{"compound": "CsCu2SCl", "space_group": "R-3m", "system": "element: Cu", "method": "PBEsol, harmonic", "frequency of the lowest optical phonon at the zone's centre by PBEsol (negative if imaginary) [cm⁻¹]": 31, "highest phonon at Γ without the LO shift by PBEsol [cm⁻¹]": 440, "lowest phonon among the waves that double the cell (negative if imaginary) by PBEsol [cm⁻¹]": 4, "most imaginary phonon (negative, or 0 if there is none) by PBEsol [cm⁻¹]": 0, "top of the phonon spectrum by PBEsol [cm⁻¹]": 441, "mean phonon frequency by PBEsol [cm⁻¹]": 148}
{"compound": "triclinic HgSeO2F", "space_group": "P-1, no. 2", "method": "r2SCAN+rVV10", "formation energy [eV per atom]": -0.97}